First-principles data

formula  symmetry  system  functional  result
MoSeTe  No. 187  -  optB88-vdW  hole mass (harmonic mean over directions) 1.072 m_e
CsPbI3  Pm-3m  on the lattice of CsPbBr3  PBEsol  hole mass (harmonic mean over directions) 0.033 m_e; shear modulus (Hill average) 12.28 GPa; Young's modulus (Hill average) 33.31 GPa; elastic constant C11 92.63 GPa; elastic constant C12 11.48 GPa